Q: What does the study of a defect (r²SCAN, against HSE06's band edges) give for F on N's site in Be3Al4N6 in P63/mmc?
A: The E_form (mid-gap Fermi level, growth conditions favoring the defect) is -0.83 eV.

Q: What does r2SCAN give for Al6ZnZr in No. 123?
A: The shear elastic modulus is 55.6 GPa and the Young's modulus of elasticity is 140 GPa.